Formula  Case  Functional  Remark  Result
Ga-Zn-O in the amorphous phase (Ga:Zn at. ratio 5:1)  O atom (bonded to 3 Ga; 3.84 Å from the defect) at an O vacancy (charge +2; the missing O was bonded to 3 Ga; nearest metals Ga at 2.0 Å, Ga at 2.1 Å, Ga at 2.7 Å, Ga at 2.9 Å and Ga at 3.3 Å)  r2SCAN meta-GGA  such values missed their lab check; a learned potential made the glass; includes a lasting rearrangement of the glass  C_Q (e²qQ/h) of ¹⁷O 5.19 MHz; electric field gradient asymmetry parameter 0.17
vapor-phase oxidative addition (OA) step Ni(CO)3 + N2H4 → Ni(NH2)2(CO)3  -  ωB97X-D3(BJ) (ωB97X-V for some structures)  a species has a lower, rearranged form; a species is a high-lying triplet, not what would really form  change in entropy from reactants to products at 298 K and 1 bar -101.1 J/(mol K); ΣZPE(products) − ΣZPE(reactants) -16.4 kJ mol⁻¹
hydroxylated m-HfO2(-111) with 2.3 terminal OH, 2.3 bridging OH and 2.3 H2O per nm²  surface Hf atom (bonded to 6 O, and to O of the adsorbate; 2.0 Å below the adsorbate-free surface's top heavy atom) beside adsorbed atomic O, adsorbate coverage of 0.76 per nm²  r²SCAN ΔSCF on r²SCAN+rVV10 geometries  its lab check passed, but had no case like this; its calibration, in a metal, may not carry over; less sure for a transition metal in a compound  Hf 4f7/2 core-level binding energy (CLBE, from the surface's pre-adsorption vacuum level, aligned to one measured peak) 20.91 eV
AlN(10-10) with 1 ML NH2 atop surface Al and 1 ML H atop surface N (one per site)  band of the Al-N stretch of NH2 bonded to Al (mixed with the motion of the slab's own bonds; 5 modes per cell) at the reacting site before the step N-H* + N-Hf(NH2)3* → (N)2Hf(NH2)2* + NH3 (earlier: HfCl4 binds at N-H and loses Cl as HCl, then NH3 replaces the grafted group's Cl with NH2, releasing HCl (three times)), in-plane cell area of 0.9 nm²  rev-vdW-DF2  -  average length of the stretching bonds 1.839 angstrom
HCOOH* decomposition to COOH* + H* over Mo(110) in the presence of coadsorbed ethylcyclopentadienyl (EtCp) at 2.3 nm⁻²  in-plane cell area 1.75 nm²  r²SCAN+rVV10//rev-vdW-DF2  the same calculation in rev-vdW-DF2 missed its lab check on clean surfaces' barriers; the barrier may be far too high, as the path may not begin at the reactant's lowest pose  activation barrier relative to the adsorbed reactant 0.34 eV; activation barrier for the back reaction starting from separately adsorbed products 0.89 eV
InP (F-43m) with 6.25% of the In atoms replaced by Al (1.2×10²¹ cm⁻³)  regular array of uncharged dopant atoms, r2SCAN+rVV10-optimized cell of the undoped host, spin-orbit effects omitted  TASK on r²SCAN geometries  not checked against measurements  doping-induced valence band edge shift (aligned at the host cores) -0.049 eV; spectral weight retained by the valence band edge 97 %; fraction of the valence band edge state on aluminum 0.6 %; CBM energy of the doped crystal relative to the pristine CBM, after alignment at the host cores 0.029 eV; Bloch character retained by the conduction band edge 100 %; percentage contribution of aluminum to the conduction band minimum (CBM) 1.3 %
a-InGaZnO (In:Ga:Zn = 3:2:1)  O atom (neighbours Ga at 1.92 Å (which has 3 O), In at 2.13 Å (6 O), In at 2.16 Å (5 O); 3.0 Å from the defect) at an O vacancy (charge 0; the missing O was bonded to 3 In and 1 Ga; nearest metals Ga at 1.4 Å, In at 1.8 Å, In at 2.3 Å, In at 2.9 Å and Ga at 3.7 Å), broadening = 1 eV, energy calibrated to expt. ZnO peak  r²SCAN with a full core hole  such values missed their lab check; a learned potential made the glass; the structure isn't a minimum in HSE06  onset energy of the oxygen K-edge NEXAFS spectrum at the 0.25 Mb level 531.57 eV; normalized first moment of the O K-edge XAS spectrum over 528–548 eV 538.43 eV; energy position of peak 1 of 3 in the O K-edge X-ray absorption near-edge structure 533.2 eV; hν at the 2nd of 3 O K-edge absorption maxima 536.2 eV; O K-edge XANES peak position (peak 3 of 3) 538.5 eV
β-Si3N4(0001) with 6.0 OH and 6.0 NH per nm²  etch step (*N)SiF3 + HF(g) + HF(g) → *NH + HF(g) + SiF4(g) (HF breaking the last Si-N back bond, with a second HF as the proton's relay; once the site has reacted with 2 HF), 1.50 nm² cell  HSE06-D3(BJ)//r²SCAN+rVV10  not checked against measurements; the adsorbed state has already changed a bond; the surface is metastable, as it has a lower form  co-adsorption energy of the two reactant molecules (negative if bound) -1.05 eV
H-Si(110) surface with each top Si atom singly terminated  etch step (*Si)(*SiH)2Si(OCH3) + H2O(g) → (*Si)(*SiH)Si(OCH3)(OH) + *SiH2 (H2O breaking the Si-Si chain bond), simulation cell of 1.25 nm²  HSE06-D3(BJ)//r²SCAN+rVV10 with a ωB97M-V cluster correction  r2SCAN+rVV10 missed its lab check on barriers  activation energy Ea with respect to the adsorbed reactant state 2.31 eV; saddle-point energy relative to the separated-reactant asymptote 2.13 eV; backward barrier 1.89 eV; effective barrier (largest energy rise from an earlier to a later state along the pathway) 2.31 eV
SiO2(101) (α-cristobalite) with a surface F density of 4.9 nm⁻²  recoil ejection of F from the surface, single trajectory, 8.901 eV given to the F on top of the slab (1 F-Si bond to the surface), directed 50° off the outward normal along a random unobstructed azimuth, 1.63 nm² lateral cell, 0 K  r²SCAN molecular dynamics  -  local magnetic moment in the atomic spheres of the F at 10.42 fs 0.00 Bohr magnetons; local magnetic moment in the atomic spheres of the F at 26.93 fs 0.51 Bohr magnetons; local magnetic moment in the atomic spheres of the F at 54.54 fs 0.62 Bohr magnetons; local magnetic moment in the atomic spheres of the F at 78.94 fs 0.65 Bohr magnetons; local magnetic moment in the atomic spheres of the F at 106.19 fs 0.72 Bohr magnetons
hydroxyl-terminated wurtzite ZnO(0001) with bridging OH at a surface density of 5.6 nm⁻²  Cl atom (bonded to Cl) of intact adsorbed Cl2, adsorbate coverage of 0.92 per nm²  r²SCAN+rVV10  the slab has an unscreened polarization field; partly dissociated, with a bond stretched by over 18%; at best metastable, as a reacted form is lower; a bond of the surface opens  internuclear distance of the chlorine-chlorine bond 2.38 angstrom; vertical distance above the highest heavy atom of the adsorbate-free surface 1.2 angstrom
Au on the Si site near the interface of SiO2 on Si(001)  at a depth of 3.6 Å in the Si from interface 1  HSE06 hybrid DFT  one site in one model; one charge is only metastable  thermodynamic transition level ε(-1/-2) relative to the Si valence band maximum 1.38 eV